First-principles data

r2SCAN-D4//ωB97X-D3(BJ) gives the gas-phase dissociative electron attachment e⁻ + MoCl2 → MoCl⁻ + Cl (remark: not checked against measurements; a ground state's spin is unsure) a thermodynamic threshold (T = 0 K) of 2.79 eV.
r2SCAN+rVV10 gives the reaction benzaldehyde → C7H6O* (in which the surface's Si-N bond parts) on amorphous Si3N4 film surface with NH2 and NH site densities of 4.3 and 4.3 nm⁻², respectively (in-plane cell area 1.16 nm²) (remark: not checked against measurements; its edge-sharing tetrahedra may be unusually reactive; one patch of a glass that a learned potential made; the slab has a lower form) a reaction energy to the adsorbed products relative to the separated reactants (annealed surface) of -1.45 eV.